Calculated properties

When Ga₃B₂As₄Sb (R3m, #160) is calculated with r²SCAN, the formation enthalpy is 0.0 eV/atom. When La₂Au₃Ga (Pmm2, #25) is calculated with PET-OMAD-S (machine-learned potential) (remark: doubtful: it relaxed to a cell whose proportions differ from the given one's by over 8%), the Voigt–Reuss–Hill shear modulus is 24.82 GPa, the Young's modulus (Voigt–Reuss–Hill average) is 67.07 GPa, the Poisson's ratio (Voigt–Reuss–Hill average) is 0.351, the polycrystalline longitudinal elastic wave velocity v_l is 3.084 km/s, the isotropic aggregate V_S is 1.476 km/s and the Debye temperature from elastic constants is 174.3 K. We ran HSE06 on GaAlN₂ (P4/nmm, #129) ((001) plane strained biaxially by -0.8%) and found that its computed minimum vertical band gap is 3.807 eV. When Ru₅GeSi₄ (P4/mmm, #123) is calculated with WC (remark: doubtful: the k-mesh, or the interpolation on it, may be too coarse), the N(E) within ~0.2 eV of E_F is 0.105 states/eV per atom. We ran rSCAN on B₇N₆Sb (R3m, #160) and found that its N(E) within ~0.4 eV of E_F is 0.057 states/eV per atom. When BaAuZnIn (R3m, #160) is calculated with PET-OMAD-S (machine-learned potential), the C44 is 12.52 GPa, the Poisson's ratio (Voigt–Reuss–Hill average) is 0.349, the polycrystalline longitudinal elastic wave velocity v_l is 2.865 km/s, the isotropic aggregate V_S is 1.380 km/s and the Debye temperature from elastic constants is 154.0 K. When ZnIn4P4S (R3m) is calculated with r2SCAN+SOC, the formation enthalpy is -0.5 eV/atom. We ran r²SCAN on Cs₂PbCl₄Br₂ (I4/mmm, #139) and found that its lowest q = 0 optical phonon frequency ν_opt (minus sign if imaginary) is 32.85 cm^-1. We ran SCAN on BaMgAg₂Si (I4̄m2, #119) (lattice fixed to that of BaMgAg₂Al) and found that its N(E) within ~0.2 eV of E_F is 0.434 states/eV per atom. We ran PBEsol on VIr3 (P63/mmc) and found that its formation enthalpy is -0.5 eV/atom. We ran r²SCAN on Na₂Mg₂PSb (P4mm, #99) and found that its orientationally averaged effective hole mass (harmonic average) is 0.495 mₑ. When Mg₂Bi₃As (C2, #5) is calculated with SCAN+rVV10, the formation enthalpy is -0.1 eV/atom. We ran rMS-RPBEl on La2Se3 (R-3c) and found that its atomic volume is 34 Å³/atom. When TlHSnF₆ (P1, #1) is calculated with PBEsol (remark: doubtful), the orientationally averaged effective hole mass (harmonic average) is 2.920 mₑ. When Mo₂WB₆ (R3̄m, #166) is calculated with PBEsol, the atomic volume is 9 Å³/atom. When NbAg₄ (I4/m, #87) ((001) plane strained biaxially by -3%) is calculated with PBEsol, the computed energy gap is 0.0 eV.